Simulation summary

| crystal | system | functional | remark | O 1s binding energy shift in the initial-state approximation, relative to the O mean in the pristine film [eV] | ΔEB(O 1s, initial state) with respect to the same site in the defect-free cell [eV] |
|---|---|---|---|---|---|
| amorphous InGaZnO4 (cooled at 3 K/ps) | O atom (bonded to 3 In and 1 Ga; 3.73 Å from the defect) at interstitial H (charge -1; as a hydroxyl; nearest metals Ga at 2.4 Å, In at 2.4 Å, Zn at 2.4 Å, In at 2.7 Å and Ga at 3.4 Å) | r2SCAN | not checked against measurements; a learned potential made the glass; metals trap two of the electrons, and in HSE06 such forms are almost never as stable as charge +1; includes a lasting rearrangement of the glass; without the cell's charged background, about 0.2 eV higher per unit of positive charge; with the core hole its sign may differ | 0.79 | -0.07 |